{"compound": "NiCu2", "space_group": "Immm", "system": "(100) surface, 5.0 Å film", "method": "DFT (PBEsol)", "remark": "doubtful", "density of electronic states g(E) within roughly 0.2 eV on either side of the Fermi level [states/eV per atom]": 0.761}
{"compound": "Nb2SC MAX phase", "space_group": "P63/mmc", "system": "(11-20) surface, 4.9 Å film", "method": "DFT (PBE)", "density of electronic states g(E) within roughly 0.2 eV on either side of the Fermi level [states/eV per atom]": 0.478}
{"compound": "ZrTiNbN3", "space_group": "Imm2", "system": "(010) surface, 8.8 Å film", "method": "rev-vdW-DF2", "density of electronic states g(E) within roughly 0.2 eV on either side of the Fermi level [states/eV per atom]": 0.386}
{"compound": "(010) Mo₂W₃ surface", "space_group": "Fmmm", "system": "4.4 Å film", "method": "DFT-LDA", "density of electronic states g(E) within roughly 0.2 eV on either side of the Fermi level [states/eV per atom]": 1.036}
{"compound": "(001) CrB-type ScSi surface", "system": "5.5 Å film", "method": "DFT (PBE)", "density of electronic states g(E) within roughly 0.2 eV on either side of the Fermi level [states/eV per atom]": 1.063}
{"compound": "fluorite-type CoSi₂", "method": "DFT (PBE)", "density of electronic states g(E) within roughly 0.2 eV on either side of the Fermi level [states/eV per atom]": 0.338, "Fermi-surface average of v_F [10⁵ m/s]": 7.593}
{"compound": "Nb2Se3", "space_group": "P21/m", "system": "(010) surface, 6.9 Å film", "method": "DFT (PBE)", "density of electronic states g(E) within roughly 0.2 eV on either side of the Fermi level [states/eV per atom]": 0.456}
{"compound": "(112̄0) NiCoSi₄ surface", "space_group": "R3̄m", "system": "9.4 Å film", "method": "r2SCAN meta-GGA", "density of electronic states g(E) within roughly 0.2 eV on either side of the Fermi level [states/eV per atom]": 0.360}
{"compound": "L12 FeNi₃", "space_group": "Pm3̄m", "method": "WC", "density of electronic states g(E) within roughly 0.2 eV on either side of the Fermi level [states/eV per atom]": 0.759, "spin polarization near E_F [%]": -59.51, "largest single-site spin moment (m_max) [μ_B]": 2.889, "expt.": "ordered moment 2.99 μB (Cu3Au type, for Fe, ordered state)"}
{"compound": "(101̄0) Ti₃CN₂ surface", "space_group": "P3̄m1", "system": "7.9 Å film", "method": "DFT (PBE)", "density of electronic states g(E) within roughly 0.2 eV on either side of the Fermi level [states/eV per atom]": 0.415}
{"compound": "(100) Al₄Cu₃ surface", "space_group": "C2/m", "system": "13.0 Å film", "method": "DFT (PBE)", "density of electronic states g(E) within roughly 0.2 eV on either side of the Fermi level [states/eV per atom]": 0.346}
{"compound": "LaGeSi", "space_group": "I-4m2", "system": "(100) surface, 6.4 Å film", "method": "r2SCAN meta-GGA", "density of electronic states g(E) within roughly 0.2 eV on either side of the Fermi level [states/eV per atom]": 0.517}
{"compound": "(101̄0) Ti₂CN surface", "space_group": "P3̄m1", "system": "10.4 Å film", "method": "DFT-LDA", "density of electronic states g(E) within roughly 0.2 eV on either side of the Fermi level [states/eV per atom]": 0.580}
{"compound": "(110) bcc Fe surface", "space_group": "Im3̄m", "system": "9.8 Å film", "method": "DFT (PBEsol)", "density of electronic states g(E) within roughly 0.2 eV on either side of the Fermi level [states/eV per atom]": 1.147, "spin polarization near E_F [%]": 21.45, "largest single-site spin moment (m_max) [μ_B]": 2.413}
{"compound": "(101̄0) stage-1 LiC₆ surface", "system": "11.2 Å film", "method": "DFT (PBEsol)", "density of electronic states g(E) within roughly 0.2 eV on either side of the Fermi level [states/eV per atom]": 0.282}
{"compound": "PbBaSO₆", "space_group": "F4̄3m", "method": "optB86b-vdW", "density of electronic states g(E) within roughly 0.2 eV on either side of the Fermi level [states/eV per atom]": 1.320}
{"compound": "NiPdGeSi", "space_group": "Pmn2₁", "method": "DFT (PBE)", "density of electronic states g(E) within roughly 0.2 eV on either side of the Fermi level [states/eV per atom]": 0.289}
{"compound": "(100) Ni₃Pd₂ surface", "space_group": "C2/m", "system": "3.7 Å film", "method": "r2SCAN meta-GGA", "density of electronic states g(E) within roughly 0.2 eV on either side of the Fermi level [states/eV per atom]": 0.991, "spin polarization near E_F [%]": -71.76, "largest single-site spin moment (m_max) [μ_B]": 1.047}
{"compound": "(101) Ta₂Si surface", "space_group": "I4/mcm", "system": "9.7 Å film", "method": "r2SCAN meta-GGA", "density of electronic states g(E) within roughly 0.2 eV on either side of the Fermi level [states/eV per atom]": 0.752}
{"compound": "Pt₄Os", "space_group": "R3̄m", "method": "DFT-LDA", "density of electronic states g(E) within roughly 0.2 eV on either side of the Fermi level [states/eV per atom]": 1.210}
{"compound": "Ni2GeSi", "space_group": "Pmc21", "system": "(010) surface, 16.9 Å film", "method": "DFT (PBE)", "density of electronic states g(E) within roughly 0.2 eV on either side of the Fermi level [states/eV per atom]": 0.428}
{"compound": "LiRuGa2", "space_group": "Fm-3m", "system": "(110) surface, 10.7 Å film", "method": "DFT-LDA", "density of electronic states g(E) within roughly 0.2 eV on either side of the Fermi level [states/eV per atom]": 0.455}
{"compound": "(100) PdRuGdSi₂ surface", "space_group": "I4̄m2", "system": "4.1 Å film", "method": "r2SCAN meta-GGA", "remark": "doubtful", "density of electronic states g(E) within roughly 0.2 eV on either side of the Fermi level [states/eV per atom]": 0.575, "spin polarization near E_F [%]": 19.65}
{"compound": "γ''-Ni3Nb", "space_group": "I4/mmm", "system": "(100) surface, 3.6 Å film", "method": "DFT (PBE)", "density of electronic states g(E) within roughly 0.2 eV on either side of the Fermi level [states/eV per atom]": 1.544}
{"compound": "(001) rock salt HfN surface", "system": "4.5 Å film", "method": "DFT (PBE)", "density of electronic states g(E) within roughly 0.2 eV on either side of the Fermi level [states/eV per atom]": 0.478}
{"compound": "ZrSSe", "space_group": "P3̄m1", "method": "r2SCAN+rVV10", "remark": "doubtful", "density of electronic states g(E) within roughly 0.2 eV on either side of the Fermi level [states/eV per atom]": 0.111}
{"compound": "(110) NiRu surface", "space_group": "P4/mmm", "system": "5.4 Å film", "method": "r2SCAN meta-GGA", "density of electronic states g(E) within roughly 0.2 eV on either side of the Fermi level [states/eV per atom]": 1.506}
{"compound": "Ta₃Ge₄Si₂", "space_group": "C222", "method": "DFT (PBE)", "density of electronic states g(E) within roughly 0.2 eV on either side of the Fermi level [states/eV per atom]": 0.377}
{"compound": "(112̄0) AlIn₂P₂Sb surface", "space_group": "P3̄m1", "system": "7.6 Å film", "method": "DFT (PBEsol)", "remark": "doubtful", "density of electronic states g(E) within roughly 0.2 eV on either side of the Fermi level [states/eV per atom]": 0.233}
{"compound": "2H-NbS₂", "system": "2D sheet, 2 layers", "method": "rev-vdW-DF2", "density of electronic states g(E) within roughly 0.2 eV on either side of the Fermi level [states/eV per atom]": 0.859}
{"compound": "(100) Al₄Ba surface", "space_group": "I4/mmm", "system": "13.6 Å film", "method": "DFT (PBE)", "density of electronic states g(E) within roughly 0.2 eV on either side of the Fermi level [states/eV per atom]": 0.364}
{"compound": "Pt₂Si₃", "space_group": "P6₃/mmc", "method": "DFT (PBEsol)", "density of electronic states g(E) within roughly 0.2 eV on either side of the Fermi level [states/eV per atom]": 0.289}